Relaxed structures from a DFT study of S on O's site in Al2O3 (R-3c)

They can include metastable forms and reference structures, such as a clean host or a free molecule. Learned potentials proposed many of the starting structures, and made any amorphous part.

A periodic cell (Al76O113S), relaxed in HSE06:
190
Lattice="4.7529 10.9763 -4.3267 7.1293 -9.6043 -4.3267 -11.8822 -1.372 -4.3267" pbc="T T T"
O -0.729 -1.482 -11.898
O 1.655 0.112 -11.884
O -0.922 1.372 -11.893
Al 0.002 0.002 -11.052
Al -0.005 -2.745 -10.577
Al -2.382 1.377 -10.582
Al 2.375 1.367 -10.566
O -3.84 -4.137 -9.755
O -1.667 -2.868 -9.759
O -4.04 -1.273 -9.773
O -4.036 1.266 -9.752
O -1.647 -5.381 -9.74
O 0.916 -4.113 -9.734
O 3.103 -2.85 -9.737
O 0.725 -1.262 -9.737
O 5.481 -1.256 -9.74
O -1.458 0.002 -9.749
O 3.297 -0.002 -9.728
O 0.728 1.255 -9.732
O 5.48 1.26 -9.737
O 3.104 2.845 -9.726
O -1.655 2.86 -9.741
O -3.835 4.122 -9.741
O 0.92 4.106 -9.73
O -1.651 5.376 -9.737
Al -2.392 -1.367 -8.954
Al -4.758 -5.498 -8.896
Al 0 -5.487 -8.889
Al 2.369 -1.372 -8.896
Al 7.13 -1.369 -8.905
Al -0.004 2.739 -8.891
Al 4.751 2.74 -8.893
Al -4.759 2.751 -8.905
Al -2.381 6.857 -8.889
Al -4.746 -8.238 -8.398
Al -2.381 -4.152 -8.443
Al 2.374 -4.116 -8.416
Al -4.78 -0.004 -8.439
Al -0.019 -0.014 -8.405
Al 4.75 -0.001 -8.417
Al 9.503 0 -8.417
Al -2.371 4.134 -8.426
Al 2.374 4.1 -8.406
Al -4.751 8.236 -8.396
O -3.147 -0.141 -7.651
O -0.916 -9.603 -7.565
O -3.099 -8.346 -7.558
O -5.48 -6.757 -7.567
O -0.728 -6.755 -7.568
O -3.301 -5.503 -7.575
O 1.453 -5.487 -7.572
O -5.501 -4.255 -7.579
O -0.734 -4.244 -7.583
O 4.025 -4.218 -7.577
O -3.179 -2.703 -7.627
O 1.654 -2.638 -7.574
O 6.401 -2.632 -7.58
O -0.94 -1.453 -7.64
O -5.69 -1.384 -7.587
O 3.832 -1.374 -7.572
O 8.581 -1.375 -7.584
O 1.633 -0.119 -7.556
O 6.395 -0.115 -7.585
O -5.485 1.492 -7.586
O -0.74 1.513 -7.612
O 4.024 1.481 -7.569
O 8.776 1.485 -7.576
O 1.454 2.74 -7.559
O 6.204 2.741 -7.575
O -3.32 2.778 -7.601
O -5.487 4.015 -7.57
O -0.73 4.013 -7.574
O 4.025 4.001 -7.57
O 8.775 4.005 -7.571
O -7.857 5.602 -7.576
O -3.104 5.605 -7.572
O 1.65 5.596 -7.572
O -5.675 6.862 -7.566
O -0.92 6.863 -7.576
O -3.102 8.122 -7.565
Al -2.45 1.411 -6.832
Al -7.133 -6.862 -6.733
Al -2.374 -6.869 -6.724
Al 2.359 -6.854 -6.715
Al -4.834 -2.783 -6.739
Al 0.012 -2.766 -6.736
Al 4.759 -2.748 -6.736
Al 9.503 -2.743 -6.747
Al -7.117 1.383 -6.723
Al 2.38 1.371 -6.723
Al 7.127 1.364 -6.746
Al -4.754 5.497 -6.729
Al -0.001 5.489 -6.732
Al 4.752 5.484 -6.728
Al -2.369 9.607 -6.732
Al -2.49 -1.624 -6.369
Al 2.403 -1.386 -6.257
Al 7.125 -1.385 -6.267
Al 4.761 2.747 -6.254
Al -2.377 6.869 -6.251
Al 2.38 6.868 -6.25
Al 7.126 6.857 -6.25
Al 2.378 -9.602 -6.249
Al -4.753 -5.509 -6.25
Al -0.008 -5.496 -6.249
Al 4.752 -5.484 -6.239
Al -7.131 -1.36 -6.245
Al -9.493 2.744 -6.249
Al -0.014 2.738 -6.232
Al -4.775 2.767 -6.247
O 3.1 -8.114 -5.4
O 0.916 -6.862 -5.405
O 5.675 -6.851 -5.392
O -1.652 -5.624 -5.406
O 3.101 -5.598 -5.401
O 7.867 -5.6 -5.403
O -8.778 -4.011 -5.4
O -4.035 -4.022 -5.413
O 0.735 -4.025 -5.408
O 5.482 -4.009 -5.41
O -6.234 -2.759 -5.417
O -1.451 -2.839 -5.443
O 3.311 -2.757 -5.411
O -8.76 -1.485 -5.388
O -4.081 -1.528 -5.44
O 0.804 -1.537 -5.372
O 5.482 -1.494 -5.416
S -1.586 0.004 -5.408
O -6.394 0.116 -5.407
O 3.118 0.111 -5.406
O -8.577 1.371 -5.403
O -3.873 1.41 -5.423
O 0.988 1.401 -5.374
O 5.67 1.366 -5.415
O -6.412 2.642 -5.409
O -1.656 2.691 -5.393
O 3.133 2.651 -5.398
O -4.03 4.243 -5.409
O 0.73 4.232 -5.406
O 5.481 4.234 -5.413
O -1.451 5.509 -5.409
O 3.299 5.495 -5.409
O 0.731 6.753 -5.417
O 5.48 6.752 -5.407
O 3.106 8.347 -5.406
O 0.924 9.603 -5.411
Al 4.749 -8.225 -4.56
Al -2.382 -4.151 -4.561
Al 2.378 -4.121 -4.564
Al -4.733 0.01 -4.581
Al 4.759 -0.016 -4.57
Al 2.379 4.133 -4.568
Al -2.375 4.153 -4.57
Al 4.755 8.236 -4.565
Al -9.49 0.002 -4.55
Al 0.275 -0.028 -4.446
Al 2.373 -6.86 -4.082
Al 0.007 -2.767 -4.079
Al 4.742 -2.756 -4.096
Al -4.754 -2.745 -4.092
Al -7.123 1.371 -4.082
Al 2.446 1.429 -4.076
Al 0.004 5.49 -4.089
Al 4.754 5.495 -4.087
Al -2.371 1.458 -3.985
O -3.091 -2.846 -3.261
O -5.478 -1.26 -3.254
O 1.653 5.38 -3.252
O 1.645 -5.38 -3.242
O -0.921 -4.126 -3.242
O 3.831 -4.123 -3.247
O 1.66 -2.864 -3.232
O -0.65 -1.284 -3.176
O 4.029 -1.268 -3.245
O -3.316 0.027 -3.204
O 1.553 0.031 -3.189
O -5.483 1.268 -3.24
O -0.679 1.284 -3.165
O 4.052 1.27 -3.237
O -3.118 2.893 -3.214
O 1.669 2.873 -3.23
O -0.917 4.128 -3.233
O 3.839 4.124 -3.242
Al -2.357 -1.362 -2.41
Al 2.404 -1.39 -2.372
Al 0.02 2.768 -2.378
Al 0.003 0.017 -1.862
O 0.939 -1.362 -1.057
O -1.651 -0.108 -1.067
O 0.746 1.49 -1.043

A periodic cell (Al76O113S), relaxed in DD-r2SCAN (32.2% exact exchange):
190
Lattice="4.7188 10.8976 -4.2966 7.0782 -9.5354 -4.2966 -11.797 -1.3622 -4.2966" pbc="T T T"
O -0.725 -1.469 -11.815
O 1.642 0.112 -11.802
O -0.916 1.364 -11.811
Al 0.001 0.003 -10.974
Al -0.006 -2.724 -10.505
Al -2.366 1.368 -10.509
Al 2.357 1.359 -10.493
O -1.635 -5.342 -9.672
O -3.814 -4.107 -9.687
O 0.908 -4.082 -9.666
O -1.656 -2.846 -9.692
O 3.08 -2.827 -9.669
O -4.012 -1.263 -9.705
O 0.719 -1.252 -9.669
O 5.441 -1.247 -9.672
O -1.45 0.004 -9.682
O 3.271 0 -9.66
O 0.722 1.248 -9.664
O -4.008 1.259 -9.684
O 5.44 1.253 -9.669
O -1.644 2.841 -9.673
O 3.08 2.826 -9.658
O -3.81 4.094 -9.673
O 0.911 4.078 -9.662
O -1.64 5.34 -9.669
Al -2.376 -1.357 -8.892
Al -4.725 -5.457 -8.834
Al -0.002 -5.446 -8.827
Al 2.351 -1.36 -8.833
Al 7.078 -1.357 -8.842
Al -4.726 2.732 -8.842
Al -0.005 2.721 -8.829
Al 4.716 2.722 -8.83
Al -2.365 6.809 -8.826
Al -2.365 -4.121 -8.386
Al 2.356 -4.085 -8.358
Al -4.747 -0.002 -8.381
Al 4.715 0.001 -8.359
Al 9.433 0.001 -8.359
Al -2.355 4.106 -8.368
Al -4.713 -8.178 -8.34
Al -0.02 -0.012 -8.348
Al 2.356 4.072 -8.348
Al -4.718 8.178 -8.338
O -3.159 -2.683 -7.575
O -0.934 -1.443 -7.589
O -3.126 -0.138 -7.599
O -0.737 1.503 -7.559
O -0.91 -9.533 -7.512
O -3.078 -8.284 -7.505
O -5.442 -6.708 -7.515
O -0.724 -6.706 -7.515
O -3.278 -5.462 -7.522
O 1.442 -5.446 -7.519
O -5.464 -4.222 -7.526
O -0.73 -4.212 -7.53
O 3.995 -4.186 -7.524
O 1.641 -2.618 -7.522
O 6.354 -2.613 -7.528
O -5.649 -1.373 -7.534
O 3.804 -1.362 -7.519
O 8.519 -1.364 -7.531
O 1.619 -0.116 -7.503
O 6.348 -0.112 -7.532
O -5.447 1.482 -7.533
O 3.993 1.471 -7.517
O 8.711 1.475 -7.523
O 1.444 2.721 -7.506
O 6.16 2.723 -7.522
O -3.297 2.759 -7.548
O -5.449 3.989 -7.517
O -0.726 3.987 -7.521
O 3.995 3.974 -7.517
O 8.71 3.978 -7.518
O -7.802 5.563 -7.523
O -3.083 5.566 -7.519
O 1.636 5.557 -7.519
O -5.634 6.814 -7.513
O -0.913 6.816 -7.523
O -3.081 8.066 -7.513
Al -2.434 1.403 -6.784
Al -7.083 -6.811 -6.685
Al -2.358 -6.818 -6.676
Al 2.341 -6.803 -6.668
Al -4.8 -2.761 -6.692
Al 0.011 -2.745 -6.688
Al 4.724 -2.727 -6.688
Al 9.434 -2.722 -6.699
Al -7.066 1.374 -6.675
Al 2.362 1.362 -6.675
Al 7.075 1.356 -6.698
Al 4.716 5.446 -6.68
Al -4.721 5.459 -6.682
Al -0.002 5.451 -6.684
Al -2.353 9.54 -6.684
Al -2.474 -1.613 -6.328
Al 2.36 -9.532 -6.206
Al -4.72 -5.468 -6.207
Al -0.009 -5.456 -6.206
Al 4.717 -5.443 -6.197
Al 2.385 -1.375 -6.214
Al 7.073 -1.374 -6.224
Al -7.08 -1.349 -6.202
Al -9.426 2.725 -6.206
Al -4.742 2.75 -6.205
Al -0.014 2.72 -6.19
Al 4.726 2.728 -6.211
Al -2.361 6.821 -6.208
Al 2.362 6.82 -6.207
Al 7.074 6.809 -6.207
O 3.077 -8.055 -5.362
O 0.908 -6.811 -5.367
O 5.633 -6.8 -5.354
O -1.641 -5.582 -5.368
O 3.078 -5.555 -5.363
O 7.81 -5.558 -5.365
O -8.716 -3.981 -5.362
O -4.006 -3.993 -5.375
O 0.729 -3.996 -5.37
O 5.442 -3.98 -5.373
O -1.443 -2.819 -5.407
O -6.191 -2.738 -5.38
O 3.285 -2.736 -5.373
O -4.053 -1.515 -5.404
O 5.442 -1.481 -5.378
S -1.573 0.002 -5.37
O -6.349 0.116 -5.369
O 3.095 0.111 -5.368
O -8.517 1.363 -5.365
O -3.848 1.402 -5.385
O 5.628 1.357 -5.378
O -6.366 2.625 -5.371
O 3.11 2.634 -5.36
O -1.645 2.674 -5.355
O -4.002 4.213 -5.371
O 0.724 4.202 -5.369
O 5.441 4.204 -5.375
O -1.443 5.471 -5.371
O 3.273 5.457 -5.371
O 0.726 6.707 -5.379
O 5.44 6.706 -5.369
O 3.083 8.287 -5.368
O 0.915 9.536 -5.373
O -8.698 -1.473 -5.35
O 0.799 -1.525 -5.333
O 0.979 1.392 -5.335
Al 4.714 -8.164 -4.528
Al -2.366 -4.12 -4.529
Al 2.36 -4.09 -4.531
Al -9.423 0.003 -4.517
Al -4.701 0.011 -4.548
Al 4.723 -0.015 -4.537
Al -2.36 4.125 -4.537
Al 2.361 4.105 -4.535
Al 4.72 8.178 -4.532
Al 0.274 -0.027 -4.412
Al 2.355 -6.81 -4.055
Al -4.721 -2.724 -4.065
Al 0.007 -2.746 -4.051
Al 4.707 -2.735 -4.068
Al -7.072 1.363 -4.054
Al 0.003 5.452 -4.061
Al 4.718 5.457 -4.059
Al -2.355 1.45 -3.957
Al 2.427 1.42 -4.048
O 1.632 -5.341 -3.219
O -0.915 -4.096 -3.22
O 3.804 -4.092 -3.224
O -3.07 -2.823 -3.238
O 1.647 -2.841 -3.209
O -5.44 -1.25 -3.231
O -0.644 -1.275 -3.151
O 3.999 -1.258 -3.222
O -3.292 0.029 -3.181
O 1.542 0.032 -3.165
O -5.445 1.261 -3.217
O 4.022 1.263 -3.214
O -3.097 2.874 -3.192
O 1.656 2.853 -3.207
O -0.911 4.1 -3.21
O 3.812 4.096 -3.219
O 1.64 5.344 -3.23
O -0.675 1.277 -3.142
Al -2.341 -1.35 -2.392
Al 2.386 -1.378 -2.354
Al 0.019 2.75 -2.36
Al 0.003 0.018 -1.848
O -1.64 -0.105 -1.058
O 0.931 -1.351 -1.048
O 0.74 1.481 -1.036
